First-principles data

free-standing ZrO$_{2}$ slab (parent phase: polar orthorhombic Pca21, orientation: (100), cation layers: 6), polar axis c, with 4 H2O taken up on each face per 26 Å² cell by r2SCAN+rVV10 (remark: not checked against measurements; some molecules are loosely bound and turn easily; sensitive to the arrangement of H) -> mean Bader charge of H2O bound to no cations (at the face with the lower vacuum level) 0.00 e
free-standing HfO$_{2}$ slab (parent phase: polar orthorhombic Pca21, orientation: (011), cation layers: 12), polar axis c, with 3 H2O taken up on each face and 1 × (H⁺ taken off on the positive face and H⁺ added on the negative face) per 37 Å² cell by r2SCAN+rVV10 (remark: not checked against measurements) -> mean Bader charge of H2O bound to no cations (at the polarization's negative face) 0.00 e, mean bond length of H2O bound to 1 cation (at the polarization's negative face) 2.24 Å, mean Bader charge of H2O bound to 1 cation (at the polarization's negative face) 0.01 e